{"formula": "oxygen vacancy in amorphous indium–zinc oxide (In:Zn atomic ratio 1:3)", "xc": "HISS + transition-state theory with r2SCAN prefactors", "remark": "a learned potential made the glass; not checked against measurements", "standard deviation among samples of the activation energy of the defect diffusivity D, charge +2, 100 to 400 °C [eV]": 0.32}
{"formula": "H interstitial in low-density amorphous InGaZnO4 (4.75 g/cm³)", "xc": "DD-PBE0 + transition-state theory with r2SCAN prefactors", "remark": "a learned potential made the glass; the activation energy is too high, to judge by measurements", "standard deviation among samples of the activation energy of the defect diffusivity D, charge +1, 100 to 400 °C [eV]": 0.23}
{"formula": "a-In-Ga-Zn-O (In:Ga:Zn = 10:1:1) containing an H_i defect", "xc": "r2SCAN + transition-state theory", "remark": "a learned potential made the glass; the activation energy is too high, to judge by measurements", "standard deviation among samples of the activation energy of the defect diffusivity D, charge +1, 100 to 400 °C [eV]": 0.16}
{"formula": "a-In-Ga-Zn-O (In:Ga:Zn = 1:4:1) containing an H_i defect", "xc": "HSE06 (relaxed in HSE06) + transition-state theory with r2SCAN prefactors", "remark": "a learned potential made the glass; the activation energy is too high, to judge by measurements", "standard deviation among samples of the activation energy of the defect diffusivity D, charge +1, 100 to 400 °C [eV]": 0.15}
{"formula": "oxygen vacancy in amorphous indium–gallium oxide (In:Ga atomic ratio 1:1)", "xc": "DD-PBE0 + transition-state theory with r2SCAN prefactors", "remark": "a learned potential made the glass; not checked against measurements", "standard deviation among samples of the activation energy of the defect diffusivity D, charge +2, 100 to 400 °C [eV]": 0.27}
{"formula": "interstitial H in non-crystalline Ga-Zn oxide of metal ratio Ga:Zn = 5:1", "xc": "HSE06 (relaxed in HSE06) + transition-state theory with r2SCAN prefactors", "remark": "a learned potential made the glass; the activation energy is too high, to judge by measurements", "standard deviation among samples of the activation energy of the defect diffusivity D, charge +1, 100 to 400 °C [eV]": 0.31}
{"formula": "a-In-Ga-Zn-O (In:Ga:Zn = 5:1:6) containing an H_i defect", "xc": "r2SCAN + transition-state theory", "remark": "a learned potential made the glass; the activation energy is too high, to judge by measurements", "standard deviation among samples of the activation energy of the defect diffusivity D, charge +1, 100 to 400 °C [eV]": 0.12}
{"formula": "oxygen vacancy (V_O) in amorphous indium gallium zinc oxide with In:Ga:Zn = 4:1:1", "xc": "DD-PBE0 + transition-state theory with r2SCAN prefactors", "remark": "a learned potential made the glass; not checked against measurements", "standard deviation among samples of the activation energy of the defect diffusivity D, charge +2, 100 to 400 °C [eV]": 0.27}
{"formula": "oxygen vacancy (V_O) in amorphous indium gallium zinc oxide with In:Ga:Zn = 3:2:1", "xc": "HISS + transition-state theory with r2SCAN prefactors", "remark": "a learned potential made the glass; not checked against measurements", "standard deviation among samples of the activation energy of the defect diffusivity D, charge +2, 100 to 400 °C [eV]": 0.22}